| formula | symmetry | case | method | remark | result |
|---|---|---|---|---|---|
| Ga2BiP | I-42d | Sn on Ga's site | a hydrogen-like model (on r2SCAN+rVV10's band mass) | a hydrogen-like estimate | HSE06 ionization energy of the deepest defect level, measured from the nearer band edge 0.00 eV; EC − ED of the dopant (HSE06) 0.00 eV |
| Bi3SbTe6 | P21/m, monoclinic | antimony vacancy | the study of a defect in HSE06 (with r2SCAN+rVV10's lattice and size correction) | - | HSE06 ionization energy of the deepest defect level, measured from the nearer band edge 0.48 eV |
| beta-aluminum titanate | Cmcm, orthorhombic | scandium interstitial | the study of a defect in HSE06 (with r2SCAN's lattice and size correction) | - | HSE06 ionization energy of the deepest defect level, measured from the nearer band edge 1.37 eV |
| LaBiOSe2 | P4/nmm | Br on Se's site | a hydrogen-like model (on r2SCAN+rVV10's band mass) | a hydrogen-like estimate | HSE06 ionization energy of the deepest defect level, measured from the nearer band edge 0.00 eV; Br donor level below the conduction band minimum (HSE06) 0.00 eV |
| KGe2N3 | Cmc21, orthorhombic | substitutional oxygen impurity at the nitrogen site | a hydrogen-like model (on r2SCAN's band mass) | a hydrogen-like estimate | HSE06 ionization energy of the deepest defect level, measured from the nearer band edge 0.04 eV; EC − ED of the dopant (HSE06) 0.04 eV |
| Ga2MoO6 | P42/mnm | interstitial H | the study of a defect in HSE06 (with r2SCAN's lattice and size correction) | - | HSE06 ionization energy of the deepest defect level, measured from the nearer band edge 0.19 eV; HSE06 donor level of Hi below the conduction band minimum 0.19 eV; formation energy of interstitial H⁺ at the valence band maximum (HSE06, relative to H2 gas) -2.34 eV |
| In4GeSe4 | Pa-3, cubic | cobalt interstitial | the study of a defect in HSE06 (with r2SCAN's lattice and size correction) | - | HSE06 ionization energy of the deepest defect level, measured from the nearer band edge 0.60 eV |
| Zn2GaO2N | Cmc21, orthorhombic | cobalt interstitial | the study of a defect in HSE06 (with r2SCAN's lattice and size correction) | - | HSE06 ionization energy of the deepest defect level, measured from the nearer band edge 0.73 eV |
| BiInS3 | P21/m, monoclinic | substitutional zirconium impurity at the indium site | the study of a defect in HSE06 (with r2SCAN+rVV10's lattice and size correction) | - | HSE06 ionization energy of the deepest defect level, measured from the nearer band edge 0.11 eV; Zr donor level below the conduction band minimum (HSE06) 0.11 eV |
| Y5ScN6 | C2/m | Hf on Y's site | a hydrogen-like model (on r2SCAN's band mass) | a hydrogen-like estimate | HSE06 ionization energy of the deepest defect level, measured from the nearer band edge 0.00 eV; Hf donor level below the conduction band minimum (HSE06) 0.00 eV |
| palladium selenite (PdSeO3) | C2/m, monoclinic | hydrogen interstitial | the study of a defect in HSE06 (with r2SCAN+rVV10's lattice and size correction) | - | HSE06 ionization energy of the deepest defect level, measured from the nearer band edge 0.68 eV; HSE06 donor level of Hi below the conduction band minimum 0.68 eV; formation energy of interstitial H⁺ at the valence band maximum (HSE06, relative to H2 gas) -0.53 eV |
| C6O3N6 | P63/m, hexagonal | substitutional fluorine impurity at the oxygen site | the study of a defect in HSE06 (with r2SCAN+rVV10's lattice and size correction) | - | HSE06 ionization energy of the deepest defect level, measured from the nearer band edge 1.53 eV; EC − ED of the dopant (HSE06) 1.53 eV |
| TiSn2O6 | P42/mnm | F on O's site | the study of a defect in HSE06 (with r2SCAN's lattice and size correction) | - | HSE06 ionization energy of the deepest defect level, measured from the nearer band edge 0.32 eV; EC − ED of the dopant (HSE06) 0.32 eV |
| Cd2OS | I-42d, tetragonal | substitutional chromium impurity at the cadmium site | the study of a defect in HSE06 (with r2SCAN's lattice and size correction) | - | HSE06 ionization energy of the deepest defect level, measured from the nearer band edge 0.50 eV |
| ZrTi2O6 | P1, triclinic | magnesium interstitial | the study of a defect in HSE06 (with r2SCAN's lattice and size correction) | - | HSE06 ionization energy of the deepest defect level, measured from the nearer band edge 0.79 eV |
| Sr3BiP | P21/c, monoclinic | substitutional sulfur impurity at the phosphorus site | a hydrogen-like model (on r2SCAN+rVV10's band mass) | a hydrogen-like estimate | HSE06 ionization energy of the deepest defect level, measured from the nearer band edge 0.01 eV; S donor level below the conduction band minimum (HSE06) 0.01 eV |
| Zn2Ti3O8 | P4332 | interstitial Co | the study of a defect in HSE06 (with r2SCAN's lattice and size correction) | - | HSE06 ionization energy of the deepest defect level, measured from the nearer band edge 1.75 eV |
| Cd5ZnO6 | C2/m, monoclinic | copper interstitial | the study of a defect in HSE06 (with r2SCAN's lattice and size correction) | - | HSE06 ionization energy of the deepest defect level, measured from the nearer band edge 0.26 eV |
| Ga8BiAs7 | F-43m, cubic | substitutional antimony impurity at the gallium site | the study of a defect in HSE06 (with r2SCAN's lattice and size correction) | - | HSE06 ionization energy of the deepest defect level, measured from the nearer band edge 0.03 eV |
| PbS | Cmcm | interstitial In | the study of a defect in HSE06 (with r2SCAN+rVV10's lattice and size correction) | - | HSE06 ionization energy of the deepest defect level, measured from the nearer band edge 0.57 eV |
| calcium gallate (CaGa2O4) | Pna21, orthorhombic | substitutional bismuth impurity at the calcium site | the study of a defect in HSE06 (with r2SCAN's lattice and size correction) | - | HSE06 ionization energy of the deepest defect level, measured from the nearer band edge 0.40 eV |
| Ti3Sn2O10 | Cmm2 | F on O's site | the study of a defect in HSE06 (with r2SCAN's lattice and size correction) | - | HSE06 ionization energy of the deepest defect level, measured from the nearer band edge 0.42 eV; EC − ED of the dopant (HSE06) 0.42 eV |
| Zn2TeSe | R3m, rhombohedral | substitutional chlorine impurity at the selenium site | a hydrogen-like model (on r2SCAN's band mass) | a hydrogen-like estimate | HSE06 ionization energy of the deepest defect level, measured from the nearer band edge 0.02 eV; Cl donor level below the conduction band minimum (HSE06) 0.02 eV |
| bismuth oxysulfide (Bi2O2S) | Pnnm, orthorhombic | substitutional zirconium impurity at the bismuth site | the study of a defect in HSE06 (with r2SCAN's lattice and size correction) | - | HSE06 ionization energy of the deepest defect level, measured from the nearer band edge 0.41 eV |
| TmCl2F | Immm, orthorhombic | substitutional zirconium impurity at the thulium site | the study of a defect in HSE06 (with r2SCAN+rVV10's lattice and size correction) | 4f levels left out | HSE06 ionization energy of the deepest defect level, measured from the nearer band edge 2.00 eV; EC − ED of the dopant (HSE06) 2.00 eV |
| LaScSe3 | Pnma | Zr on Sc's site | a hydrogen-like model (on r2SCAN's band mass) | a hydrogen-like estimate | HSE06 ionization energy of the deepest defect level, measured from the nearer band edge 0.01 eV; Zr donor level below the conduction band minimum (HSE06) 0.01 eV |
| Ra2HoNbO6 | Fm-3m, cubic | substitutional fluorine impurity at the oxygen site | the study of a defect in HSE06 (on r2SCAN's structures) | 4f levels left out | HSE06 ionization energy of the deepest defect level, measured from the nearer band edge 0.32 eV; EC − ED of the dopant (HSE06) 0.32 eV |
| ScSb3Te6 | R-3m, rhombohedral | substitutional hafnium impurity at the antimony site | a hydrogen-like model (on r2SCAN+rVV10's band mass) | a hydrogen-like estimate | HSE06 ionization energy of the deepest defect level, measured from the nearer band edge 0.00 eV; Hf donor level below the conduction band minimum (HSE06) 0.00 eV |
| CdAlSbSe | R3m, rhombohedral | substitutional chlorine impurity at the selenium site | a hydrogen-like model (on r2SCAN's band mass) | a hydrogen-like estimate | HSE06 ionization energy of the deepest defect level, measured from the nearer band edge 0.02 eV; Cl donor level below the conduction band minimum (HSE06) 0.02 eV |
| Ca3MoO6 | R-3, rhombohedral | antisite oxygen on the calcium sublattice | the study of a defect in HSE06 (with r2SCAN's lattice and size correction) | - | HSE06 ionization energy of the deepest defect level, measured from the nearer band edge 0.82 eV |
| LuBiO4 | P2/c | V on Lu's site | the study of a defect in HSE06 (on r2SCAN's structures) | - | HSE06 ionization energy of the deepest defect level, measured from the nearer band edge 0.71 eV |
| InGaN2 | Pmc21, orthorhombic | substitutional zirconium impurity at the gallium site | a hydrogen-like model (on r2SCAN's band mass) | a hydrogen-like estimate | HSE06 ionization energy of the deepest defect level, measured from the nearer band edge 0.01 eV; Zr donor level below the conduction band minimum (HSE06) 0.01 eV |